Q: What does one-shot HSE06 on r2SCAN+rVV10 orbitals and geometries give for a free-standing (100) film of 6 cation layers cut from antipolar orthorhombic (Pbca) HfO2 (indexed on a 10.0 × 5.2 × 5.0 Å cell, 1×2 cell, bare) (remark: not checked against measurements; the k-mesh can miss a band edge)?
A: The ionisation energy (mean of both faces) is 8.19 eV, the electron affinity (mean of both faces) is 2.69 eV and the computed band gap (counting any surface states) is 5.5 eV.

Q: What does r2SCAN+rVV10 give for a free-standing (111) slab of polar orthorhombic (Pca21) ZrO₂ with 5 cation layers (polar axis c, with 1 × (O²⁻ added on the positive face and O²⁻ taken off on the negative face) per 46 Å² cell) (remark: the same calculation in HSE06 missed its lab check; the k-mesh can miss a band edge)?
A: The ionisation energy (from the bulk band edge, polarization's positive face) is 6.31 eV and the ionisation energy (from the bulk band edge, polarization's negative face) is 6.12 eV.

Q: What does r2SCAN+rVV10 give for a free-standing (100) film of 6 cation layers cut from β (C2/m) Ga2O3 (indexed on a 12.2 × 3.0 × 5.8 Å cell, 2×1 cell, with 2 NH3 taken up on each face per 35 Å² cell) (remark: not checked against measurements; some molecules are loosely bound and turn easily; sensitive to the arrangement of H; the k-mesh can miss a band edge)?
A: The ionisation energy (mean of both faces) is 5.19 eV, the electron affinity (mean of both faces) is 2.26 eV and the computed band gap (counting any surface states) is 2.9 eV.

Q: What does r2SCAN+rVV10 give for a free-standing (111) slab of polar orthorhombic (Pca21) Hf₀.₅Zr₀.₅O₂ with 3 cation layers (polar axis c, Hf and Zr in alternate planes, in-plane lattice relaxed, with areas as cut, bare) (remark: the same calculation in HSE06 missed its lab check; the k-mesh can miss a band edge)?
A: The ionisation energy (from the bulk band edge, polarization's positive face) is 6.68 eV and the ionisation energy (from the bulk band edge, polarization's negative face) is 7.87 eV.

Q: What does r2SCAN+rVV10 give for a free-standing (111) film of 3 cation layers cut from cubic (fluorite, Fm-3m) CeO2 (bare) (remark: not checked against measurements; the k-mesh can miss a band edge)?
A: The ionisation energy (mean of both faces) is 6.59 eV, the electron affinity (mean of both faces) is 4.46 eV and the computed band gap (counting any surface states) is 2.1 eV.

Q: What does one-shot HSE06 on r2SCAN+rVV10 orbitals and geometries give for a free-standing (110)-oriented anatase TiO₂ film (I41/amd, 12 cation layers thick) (with 1 H2O taken up on each face per 25 Å² cell) (remark: this method missed its lab check; sensitive to the arrangement of H; the k-mesh can miss a band edge)?
A: The ionisation energy (from the bulk band edge, mean of both faces) is 8.57 eV.

Task: estimate the one-shot HSE06 on r2SCAN+rVV10 orbitals and geometries result for a (100)-cut slab of B1-MgO (Fm-3m) with 8 cationic layers and vacuum on both sides (2×2 cell, with 1 H2O taken up on each face per 35 Å² cell) (remark: not checked against measurements; sensitive to the arrangement of H; the k-mesh can miss a band edge).
Answer: ionisation energy (mean of both faces) 6.35 eV, electron affinity (mean of both faces) 1.35 eV and computed band gap (counting any surface states) 5.0 eV

Task: estimate the HSE06 on r2SCAN+rVV10 geometries result for a freestanding (0001)-oriented film of wurtzite AlN (P63mc, 4 cation layers thick) (2×2 cell, with 3 × (OH⁻ added on the positive face and H⁺ added on the negative face) per 33 Å² cell) (remark: not checked against measurements; sensitive to the arrangement of H; the k-mesh can miss a band edge).
Answer: ionisation energy (polarization's positive face) 5.36 eV, ionisation energy (polarization's negative face) 4.15 eV, electron affinity (polarization's positive face) 2.02 eV, electron affinity (polarization's negative face) 0.80 eV and computed band gap (counting any surface states) 3.4 eV

Task: estimate the r2SCAN+rVV10 result for an unsupported (101) slab of rutile SnO₂ (space group P42/mnm) containing 7 cation layers (bare) (remark: the same calculation in HSE06 missed its lab check; the k-mesh can miss a band edge).
Answer: ionisation energy (from the bulk band edge, mean of both faces) 7.79 eV

Q: What does r2SCAN+rVV10 give for a (010)-cut slab of θ-Al₂O₃ (C2/m) with 5 cationic layers and vacuum on both sides (indexed on a 11.8 × 2.9 × 5.6 Å cell, bare) (remark: not checked against measurements; it may have no barrier to the lower form; only metastable; the k-mesh can miss a band edge)?
A: The ionisation energy (face with the higher vacuum level) is 6.57 eV, the ionisation energy (face with the lower vacuum level) is 5.64 eV, the electron affinity (face with the higher vacuum level) is 3.68 eV, the electron affinity (face with the lower vacuum level) is 2.75 eV and the computed band gap (counting any surface states) is 2.9 eV.

Q: What does r2SCAN+rVV10 give for a free-standing (100) slab of polar orthorhombic (Pca21) HfO₂ with 6 cation layers (polar axis c, 1×2 cell, bare, doped with 2 Al for Hf and 1 O vacancy per 51 Å² cell, dopants in the second cation layer) (remark: not checked against measurements; the doped film is only metastable; the k-mesh can miss a band edge)?
A: The ionisation energy (face near the dopants) is 7.58 eV, the ionisation energy (far face) is 7.65 eV, the electron affinity (face near the dopants) is 3.45 eV, the electron affinity (far face) is 3.52 eV and the computed band gap (counting any surface states) is 4.1 eV.